HSE06+SOC gives hole carriers in triclinic VBa4N4 (space group P-1, triclinic) a thermopower at 900 K for a doping level of 1e+18 cm⁻³ of 4 μV K⁻¹, a thermopower at 900 K for a doping level of 1e+19 cm⁻³ of 39 μV K⁻¹, a thermopower at 900 K for a doping level of 1e+20 cm⁻³ of 202 μV K⁻¹ and a thermopower at 900 K for a doping level of 1e+21 cm⁻³ of 79 μV K⁻¹.
r2SCAN predicts that YOF (space group Pbca) (remark: without LO-TO splitting) has a highest Γ-point phonon frequency of 592 cm^-1.
HSE06 gives the inner-shell 3d5/2 electrons of Se atoms in skippenite (Bi2TeSe2) (space group R-3m, rhombohedral) a BE relative to the VBM of 52.32 eV.
r2SCAN predicts that Sr2AgBiO6 (space group P21/c) has a phonon cutoff frequency of 669 cm^-1, a maximum ω_LO(Γ) of 658 cm^-1, a phonon band centre of 292 cm^-1, a first-moment Debye temperature of 561 K, a widest phononic band gap of 43 cm^-1 and a zero-point vibrational energy (ZPVE) of 54.4 meV per atom.
r2SCAN+SOC gives n-type carriers in delafossite silver aluminium oxide (space group R-3m, rhombohedral) a thermopower at 600 K for a doping level of 1e+18 cm⁻³ of -533 μV K⁻¹, a thermopower at 600 K for a doping level of 1e+19 cm⁻³ of -337 μV K⁻¹, a thermopower at 600 K for a doping level of 1e+20 cm⁻³ of -157 μV K⁻¹ and a thermopower at 600 K for a doping level of 1e+21 cm⁻³ of -49 μV K⁻¹.
r2SCAN gives monoclinic Sr2CuP2O8 (space group C2/m, monoclinic) (600 K) a κ_L ∥ a (within one 100 nm grain) of 1.4 W/mK, a lattice thermal conductivity κ_L of an individual 100 nm crystallite along the b axis of 1.8 W/mK and a single-grain lattice thermal conductivity κ_l (c axis, 100 nm grain) of 1.2 W/mK.
r2SCAN gives KYSiS4 (space group P21) (at 300 K) a lattice thermal conductivity along the a axis of 1.5 W/mK, a κ_L along b of 1.4 W/mK and a κ_L,c of 0.65 W/mK.
r2SCAN predicts that ZnGa2Se2S2 (space group C2) has an ε_s of 9.2.